disordered RuO2 layer on Ru(0001), with 3.8 OH per nm² (a model of ruthenium's native oxide) versus amorphous SiO2 with 4.1 OH per nm², initial uptake of HfCl4 after the inhibitor aniline (100 Pa; a layer with a one-molecule gap in each cell wherever it stays), precursor at 10 Pa
functional: transition-state theory on rev-vdW-DF2//r2SCAN+rVV10 (no better than guessing on published processes)
remark: this method missed its lab check on sticking probabilities; first steps on ideal surfaces, not a film's selectivity; one patch of a glass that a learned potential made; the slab has a lower form; this approach missed its lab check on selectivity; uptake on oxidised Ru may be too high
decades of uptake selectivity, oxidised Ru over SiO₂, at 150 °C: 0.1
decades of uptake selectivity, oxidised Ru over SiO₂, at 250 °C: 0.4
decades of uptake selectivity, oxidised Ru over SiO₂, at 350 °C: 0.8